Computed values

Compound, System, Functional, Remark, Normal component of stress at 16.5% extension [GPa]
the Σ43 (335)[1-10] symmetric tilt grain boundary in fcc Cu, "pulled along its normal at 0 K with the lateral lattice held, 44-site bicrystal 2.5 Å across at its narrowest with boundaries 12 Å apart, 450 eV cutoff, strain counted from the clean bicrystal's length, tension positive", RPBE, the cell's two boundaries interact, 13.6